W2Mo4RuRh (space group Pmmm) | DFT-PBEsol | electronic density of states near the Fermi level (within about 0.2 eV) 1.126 states/eV per atom | G_VRH 112.2 GPa | aggregate Young's modulus Y (VRH) 299.1 GPa | isotropic Poisson ratio (VRH) 0.333 | vL (polycrystal) 5.837 km s⁻¹ | transverse acoustic velocity vT in polycrystalline form 2.919 km s⁻¹
CdZn2O3 (space group P3m1) | DFT-PBEsol | cell volume per atom 13.1 A^3/atom
Ca4MgAg (space group P4/mmm) | r2SCAN+SOC | electronic density of states near the Fermi level (within about 0.2 eV) 0.898 states/eV per atom
Mo3Pt2Cu3 (space group P-4m2) | DFT-r2SCAN | cell volume per atom 14.1 A^3/atom
ZrPt2SSe5 (space group P3m1) | r2SCAN+D3(BJ) | ΔHf -0.82 eV/atom
ordered In0.5Al0.25Ga0.25P0.75As0.25 (space group Cm), (010) plane strained biaxially by +1% | DFT-r2SCAN | longest Al bond length in the first coordination shell 2.474 Å | (010) out-of-plane strain -0.600 %
Mg3Ca (space group Pm-3m) | HSEsol | cell volume per atom 26.9 A^3/atom
CaIrPtO6 (space group P312) | vdW-DF2 | net magnetic moment μ 0.33 Bohr magnetons per atom
ordered NaSn0.5Ge0.5Te2 (space group Fmm2) | DFT-HSE06 | calculated Eg (direct) 0.971 eV
CaSnTe2 (space group R-3m) | DFT-r2SCAN | cell volume per atom 33.0 A^3/atom
GeSi3C3Sn (space group Pmm2) | r2SCAN+rVV10 | lowest optical phonon frequency at Γ (imaginary shown as negative) 64.22 1/cm
BaSr2O3 (space group P-3m1) | DFT-PBEsol | G_VRH 49.97 GPa | aggregate Young's modulus Y (VRH) 125.8 GPa | elastic stiffness coefficient c11 149.7 GPa | elastic stiffness coefficient c12 52.36 GPa | elastic stiffness coefficient c13 56.55 GPa
LaYIr2Al (space group C2) | DFT-HSE06 | cell volume per atom 21.2 A^3/atom
BaCaRh2Ge2 (space group P4mm) | DFT-r2SCAN | length of lattice vector a 4.163 Å | lattice constant c 8.516 Å | crystal density 5.946 g/cm3 | mean nearest-neighbour (NN) spacing 2.717 Å
TaMnRu2 (space group P4/mmm) | DFT-PBEsol | net magnetic moment μ 0.95 Bohr magnetons per atom
Ba2AlTe4 (space group P2_1/m) | rev-vdW-DF2 | ΔHf -1.24 eV/atom
Mg2LaGdSc4Pt4 (space group C2/m) | DFT-PBEsol | bulk modulus B0 81 GPa
HP1-SiS2 | HSE06+D3 | calculated VBM–CBM gap 4.32 eV
ordered Mg0.5Zn0.5S0.75Te0.25 (space group Amm2) | DFT-HSE06 | cell volume per atom 23.6 A^3/atom
Pt2Cu2InSn (space group I4mm) | DFT-HSE06 | ΔHf -0.42 eV/atom
Hf2ZrCN (space group R3m) | PET-MAD-S 1.6 (machine-learned potential) (remark: without LO-TO splitting) | maximum zone-center phonon frequency (no LO-TO splitting) 565 1/cm
C15b MgCu4Sn | RPA@r2SCAN | ΔHf -0.16 eV/atom
Ti3Sn (space group Pm-3m), [111] axis strained by +1%, remaining dimensions unchanged | vdW-DF-cx (remark: doubtful) | Fermi velocity averaged over the Fermi surface 1.873 10⁵ m/s
Y2CuIr (space group P4/mmm) | PET-OMAD-S (machine-learned potential) | cell volume per atom 19.6 A^3/atom
AgO (space group P4_2/mmc) | DFT-PBEsol | length of lattice vector a 3.230 Å | lattice constant c 5.477 Å | crystal density 7.199 g/cm3 | mean nearest-neighbour (NN) spacing 2.117 Å [measured: AgO (P21/c): density 7.483 g/cm³ (298 K)]
AlBN2 (space group Pmc21), at 4 GPa | WC | cell volume per atom 8.0 A^3/atom
BaNiAs (space group P-6m2) | RPA@r2SCAN | ΔHf -0.81 eV/atom
V5Pt (space group C2/m) | DFT-PBEsol | cell volume per atom 13.2 A^3/atom
ordered Mg0.2Cd0.8Se (space group R3m) | DFT-PBEsol | harmonic average of the effective mass of holes over crystal directions 0.214 m_0 | G_VRH 15.30 GPa | aggregate Young's modulus Y (VRH) 41.73 GPa | elastic stiffness coefficient c11 76.58 GPa | elastic stiffness coefficient c12 40.94 GPa
Cd2Mg3ZnS6 (space group P1) | r2SCAN0 | calculated Eg (direct) 4.342 eV
Ta5MoN6 (space group P-6) | DFT-PBEsol | ΔHf -1.15 eV/atom
LaBiO4 (space group C2/c) | TM | me* 0.38 m_0